Calculated properties

| formula | symmetry | case | method | remark | result |
|---|---|---|---|---|---|
| aluminum and fluorine co-doped monoclinic Hf0.5Zr0.5O2 (P21/c) with cation-site and anion-site dopant fractions of 6.25% and 3.12% respectively | - | cell and ions relaxed to zero stress, single Hf15Zr15Al2O62F2 SQS cell | PBEsol | not checked against measurements | average ion-clamped dielectric constant ε_∞ 4.96 |
| the gas-phase oxidative addition Rh(C2H4)Cp + HF → RhH(C2H4)CpF | - | - | ωB97X-D3(BJ) | - | ΔS‡ (298 K, 1 bar, singlet path, vs. separated reactants) -141.3 J/(mol K); ZPE contribution to ΔH‡ relative to the separated reactants on the singlet surface 0.8 kJ mol⁻¹ |
| Ge–Si bond cleavage in Ge(SiH3)(OH)2-SiH3 (a cluster model of SiGe) by HF in aqueous solution | - | 1 M etchant, 6 more waters treated explicitly, associative channel | PBE0-D3(BJ)/SMD//B3LYP-D4 | this method missed its lab check; the change with temperature is unreliable; ωB97M-V's barriers for Ge and SiGe are far above those from measured etch rates | log10(k_Eyring/s⁻¹) per bond at 80 °C with 1 mol/L etchant -9.5 |
| aluminum-doped o-Hf0.75Zr0.25O2 (Pbcn), dopant content 6.25% of cation sites, compensating oxygen-vacancy content 1.56% of oxygen sites | - | cell and ions relaxed to zero stress, single Hf23Zr7Al2O63 SQS cell | r²SCAN+rVV10 | - | CN_eff(Al) 5.4; average bond length of Al 1.903 Å; CN_eff(Hf) 5.8; average bond length of Hf 2.078 Å; CN_eff(Zr) 5.6; average bond length of Zr 2.087 Å |
| amorphous indium gallium zinc oxide with an atomic ratio of In:Ga:Zn = 4:1:1 | - | In atom (bonded to 5 O; to 6 O without the defect; 2.57 Å from the defect) at interstitial H (charge -1; as a hydroxyl; nearest metals In at 2.6 Å, In at 2.7 Å, In at 2.7 Å, In at 3.0 Å and In at 3.1 Å) | LAK on r²SCAN geometries | such values missed their lab check, which had only other elements; a learned potential made the glass; it may ionize in a larger cell; metals trap two of the electrons, and in HSE06 such forms are almost never as stable as charge +1 | ¹¹⁵In quadrupolar coupling constant C_Q 235 MHz |
| 2H-MoS2 | P63/mmc | N on S's site next to P on S's site, 2H polytype, at the measured lattice, charge 0, C3v symmetry, atom: the defect's N, with 3 Mo and 1 P as neighbours | r2SCAN | the structure may be metastable in r2SCAN | Einstein wavenumber ν̃_E in the stiffest direction with the remaining atoms held fixed 631 cm^-1; second-highest vibrational wavenumber from the single-atom partial Hessian (all other atoms frozen) 625 cm^-1; Einstein wavenumber along the softest principal axis (all other atoms fixed) 476 cm^-1 |
| solid Fe(C5Me5)(C4H4N) (C4H4N has SMILES c1cc[n-]c1) | - | molecular crystal, P21/c, Z = 4 (primitive cell), ordered model of the disordered structure | PBE0-D4//rev-vdW-DF2 | the same calculation in rev-vdW-DF2 missed its lab check on differences between like compounds | E_sub (no ZPE or thermal corrections) 88.1 kJ mol⁻¹; heat of sublimation at 298 K 82.5 kJ mol⁻¹; D4 contribution to ΔE_sub (static) 95.2 kJ mol⁻¹ |
| gaseous SbH2(NHtBu) | - | name: (tert-butylamido)dihydridoantimony | ωB97X-D3(BJ) | - | Hirshfeld atomic charge of Sb 0.26 e; minimum q_Hirshfeld among terminal H ligands of the central Sb atom -0.07 e; most positive Hirshfeld partial charge on a single terminal H at the Sb centre -0.06 e; Hirshfeld population charge on the tert-butylamido ligand -0.13 e |
| a single Pd adatom at a close-packed step of Rh(100) | - | - | PBEsol | the same calculation in r2SCAN+rVV10 missed its lab check on barriers | terrace migration energy for hopping, upper terrace 0.861 eV; edge-diffusion activation barrier at the lower step edge (hop mechanism) 0.558 eV; activation energy for hopping down over the step edge, starting at the upper edge 1.154 eV; additional step-edge barrier for hopping down, taken as descent saddle energy minus terrace saddle energy 0.313 eV; exchange barrier for interlayer transport down the step, measured from the upper-edge site 1.458 eV; excess energy of the exchange-descent transition state over the terrace-diffusion transition state 0.616 eV |
| the reactant complex of the gas-phase ligand exchange Pt(acac)2 + Al(CH3)2Cl → Pt(acac)Cl + Al(acac)(CH3)2 | - | singlet; acac: acetylacetonate | ωB97X-D3(BJ) | - | ΔS(298 K, 1 bar) relative to separated reactants -182.8 J/(mol K); net Hirshfeld charge on the first reactant moiety 0.38 e |
| β-Si3N4 | - | Mg_{Si}-Si_{N}, charge 0, spin 1/2, on the N site with 3 Si at a mean 1.73 Å, about Cs symmetry, nucleus: N with 3 Si at 1.75 to 1.87 Å and 1 Mg at 2.18 Å, 3.17 Å from the atom with the most spin | DD-PBE0 on HSE06 geometries | - | a_iso(¹⁴N) 6.23 MHz; ¹⁴N anisotropic hyperfine constant b (A∥ = a + 2b) 0.58 MHz; C_Q(¹⁴N) -1.39 MHz; net spin within the atom's Voronoi cell 0.015 electrons |
| amorphous In-Zn-O with In:Zn = 1:3 | - | Zn atom (bonded to 4 O; 3.43 Å from the defect) at an O vacancy (charge 0; the missing O was bonded to 2 In and 1 Zn; nearest metals In at 2.0 Å, In at 2.1 Å, Zn at 2.6 Å, Zn at 2.8 Å and Zn at 3.4 Å) | r2SCAN | such values missed their lab check; a learned potential made the glass; it may ionize in a larger cell | electric quadrupole interaction constant C_Q(⁶⁷Zn) -21.4 MHz; quadrupole asymmetry parameter η 0.53 |
| gas-phase dissociative ionization e⁻ + Ni(vtms)(CO)3 → Ni(CO)3⁺ + SiMe3(vinyl) + 2 e⁻ | - | vtms: vinyltrimethylsilane | ωB97M-V//ωB97X-D3(BJ) | not checked against measurements; far from the other functionals; the double hybrid and the other functionals disagree | thermochemical threshold at 0 K 8.32 eV |
| CHC-covered Al/Cu-terminated θ-CuAl2(101) surface | - | surface cell area 1.41 nm² | RPBE//rev-vdW-DF2 | not checked against measurements; the surface itself rearranges | average formation energy per adsorbate at a coverage of 5.7 nm⁻², relative to gas-phase CH4 and H2 3.97 eV; average formation energy per adsorbate at a coverage of 8.5 nm⁻², relative to gas-phase CH4 and H2 4.19 eV; average formation energy per adsorbate at a coverage of 12.8 nm⁻², relative to gas-phase CH4 and H2 4.46 eV |
| aqueous-phase oxidation of AlCl2(H2O)-PH2 (a model cluster for AlP) with Br2 at the Al-P bond | - | stepwise oxidative pathway, 1 M etchant, 3 added explicit waters | ωB97M-V/SMD//B3LYP-D4 | this method missed its lab check; includes the metal's uptake of water; the metal may hold too few waters | complexation free energy at 25 °C (reactant complex minus separated reactants) -2.8 kJ mol⁻¹; Gibbs energy of the intermediate relative to the separated reactants (with the bond whole and no new group other than water on the metal after the oxidant has split, 25 °C) -248.6 kJ/mol; relative free energy of TS2 at 25 °C (Al-P cleavage, separated reactants taken as zero) -247.7 kJ mol⁻¹; free energy of the product complex with respect to the isolated reactants at 25 °C -274.7 kJ mol⁻¹ |
| single interstitial Ni atom in a-TiSi2O6 | - | lowest-energy site per supercell, averaged over supercells | HSE06 on r²SCAN geometries | not checked against measurements; a learned potential made the glass; charge or spin leaves the guest in some cells; an electronic state is unsure; inside a band | (3+/2+) charge transition level above the VBM -0.18 eV |
| one adsorbed Ir atom at a B-type step (triangular microfacet) of Ir(111) with an alternating Ir–Ti step edge | - | - | PBEsol | the same calculation in r2SCAN+rVV10 missed its lab check on barriers; the adatom is metastable, as it's lower once it enters or rearranges the surface; the added element's arrangement is assumed | exchange barrier for interlayer transport down the step, measured from the upper-edge site 0.174 eV; excess energy of the exchange-descent transition state over the terrace-diffusion transition state -0.752 eV |
| bare AlN(11-20) | - | neutral As atom on N's site, 1.07 nm² supercell | RPBE//r²SCAN+rVV10 | r2SCAN+rVV10 missed its lab check | segregation energy from the fifth atomic layer to the top atomic layer, negative if favourable -4.42 eV; segregation energy from the fifth atomic layer to the second atomic layer (negative if favourable) -0.73 eV; E_seg,5→3 (negative if favorable) -0.42 eV; segregation energy from the fifth atomic layer to the fourth atomic layer (negative if favourable) -0.05 eV |
| CF2 adsorbed on hydroxylated MgO(111), with 13.1 bridging OH per nm² | - | molecular adsorption, coverage 1.09 nm⁻² | RPBE-D3//r²SCAN+rVV10 | not checked against measurements; at best metastable, as a reacted form is lower in r2SCAN+rVV10 | adsorption energy (negative if bound) -0.63 eV |
| monoclinic ZrO2 | - | point defect Pb_{Zr}, spin-polarized, total moment 0 μB at charge state 0 and 1 μB at charge state -1 | HSE06 | one charge is never the lowest (negative U) | acceptor ionization energy (0/-) 3.23 eV; (0/-) charge transition level below the CBM 2.06 eV |
| antiferrodistortive SrTiO3 | - | point defect Ag_{Ti}, charge -1, spin 1, about C1 symmetry, nucleus: Ag with 6 O at 2.07 to 2.09 Å, part of the defect and with the most spin | HSE06 | some of the distortion may be the host's own | net spin within the atom's Voronoi cell 0.877 electrons; atomic s spin population ρ_s (PAW sphere) -0.008 electrons; spin-up minus spin-down p occupation in the atom's PAW sphere -0.010 electrons; atomic d spin population ρ_d (PAW sphere) 0.915 electrons; atomic f spin population ρ_f (PAW sphere) -0.001 electrons |
| amorphous In-Ga-Zn oxide (In:Ga:Zn = 1:4:1) | - | O atom (bonded to 2 In, 1 Ga and 1 Zn at 2.00 to 2.32 Å), defect-free, quenched sample 7 | LAK on r²SCAN geometries | such values missed their lab check; a learned potential made the glass; the sign means little, as η is near 1 | ¹⁷O quadrupole coupling C_Q (eQV_zz/h) -2.79 MHz |
| reaction H2* → 2 H* on Ru/Si-terminated CsCl-type RuSi(110) precovered with 14.4 H per nm² | - | surface cell area 0.97 nm² | rev-vdW-DF2 | not checked against measurements | reaction energy for separately adsorbed reactants and products -0.04 eV |
| wurtzite GaN co-doped with Ca (12.5% of cation sites) and Ge (12.5% of cation sites) | - | cell and ions relaxed to zero stress, single Ga36Ca6Ge6N48 SQS cell | HSE06 | not checked against measurements | a-axis lattice parameter 3.253 Å; cell length c 5.246 Å |
| the gas-phase dissociation MoOCl(NEtMe) → MoO(NEtMe) + Cl | - | - | CCSD(T)//ωB97X-D3(BJ) | not checked against measurements; some of this molecule's thresholds have a large triples correction; a ground state's spin is unsure | 0 K bond dissociation energy 4.41 eV |
| W | Im-3m | ordered alloy with Pd on 1 of 16 W sites, neutral W15Pd cell of symmetry Pm-3m, in tension along [100], other stresses relaxed | RPBE | - | true tensile stress at 15% strain 20.4 GPa; true tensile stress at 16.2% strain 20.2 GPa; true tensile stress at 17.5% strain 19.0 GPa |
| SiO2(101) (α-cristobalite, 4.9 single silanols/nm²) | - | reaction O-P(NMe2)2* + H2O → O-P(NMe2)(OH)* + HNMe2 (co-reactant's ligand exchange; following O-H* + P(NMe2)3 → O-P(NMe2)2* + HNMe2; the grafted P is bonded to one O of the surface), 1.63 nm² supercell | r²SCAN+rVV10 | not checked against measurements | reactant adsorption energy (negative if bound) -0.81 eV; reaction energy from separated reactants to separated products -0.05 eV; reaction energy from isolated reactants to adsorbed products (before desorption) -0.85 eV; E_des of the gas-phase product 0.80 eV |
| amorphous In-Ga-O with In:Ga = 2:1 | - | In atom (neighbours O at 2.09, 2.09, 2.28, 2.31 and 2.40 Å; H at 1.89 Å; nearest metal Ga at 2.99 Å; 1.89 Å from the defect) at interstitial H (charge -1; as H on metal; nearest metals In at 1.9 Å, In at 2.0 Å, In at 2.3 Å, Ga at 3.2 Å and In at 3.3 Å) | r2SCAN | not checked against measurements; a learned potential made the glass; usually not the lowest form at this charge; without the cell's charged background, about 0.2 eV higher per unit of positive charge; with the core hole its sign may differ | In 1s BE shift (initial state only) vs. mean In BE of the defect-free film 0.17 eV; In 1s binding energy shift in the initial-state approximation, relative to the same atom without the defect -0.18 eV |
| (CH3)3CNH2 adsorbed on Mo(110) precovered with 3.6 N(CH3)2 per nm² | - | 1.12 nm² cell | RPBE//rev-vdW-DF2 | the same calculation in rev-vdW-DF2 missed its lab check on clean surfaces; the layer rearranges into a higher form than its reference, and a lower one may exist | adsorption energy E_ads (negative = bound) 1.50 eV; change in adsorption energy relative to the clean surface (positive = weaker binding) 1.86 eV |
| vapor-phase ligand metathesis of HfHF3 with SiH4 giving HfH2F2 and SiH3F | - | - | ωB97M-V//ωB97X-D3(BJ) | not checked against measurements; the saddle lies below the separated products | enthalpic barrier at 298 K from infinitely separated reactants along the singlet reaction path 94.9 kJ mol⁻¹ |
| Aurivillius-phase SrBi2Ta2O9 | Cmc21 | N on O's site, on the 8b site with 1 Ta neighbours at a mean 1.89 Å | r²SCAN with HSE06 band edges | this method missed its lab check on levels | zero-phonon line for electron capture in charge state 0 2.30 eV; relaxation energy for electron capture in charge state 0 1.16 eV; average phonon energy ⟨ħω⟩ for electron trapping at a defect of charge 0 50 meV; lower bound on the Huang–Rhys factor S for electron capture in charge state 0 23.2; classical activation energy for non-radiative electron capture by a centre of charge 0 0.28 eV; emission FWHM at 300 K for electron capture in charge state 0 0.66 eV |
| In-As bond breaking by OH⁻(aq) in InAs modeled as an In(OH)2(H2O)-AsH2 cluster | - | reactants plus 2 explicit H2O, etchant conc. 1 M, hydrolysis route | ωB97M-V/SMD//B3LYP-D4 | this method missed its lab check; the metal has fewer neighbors than in many solids, so may react far more easily than its film; the metal may hold too few waters; ωB97M-V's barriers on metals are below measured ones | gas-phase electronic energy component of the Gibbs free energy of activation at 25 °C 110.7 kJ mol⁻¹; solvation part of ΔG_act (continuum model, T = 25 °C) 16.0 kJ mol⁻¹; ΔZPE term of the free-energy barrier ΔG‡ at 25 °C -16.0 kJ mol⁻¹; thermal enthalpy term in the activation free energy at 25 °C -0.7 kJ mol⁻¹; entropic barrier −TΔS‡ at 25 °C 1.7 kJ mol⁻¹ |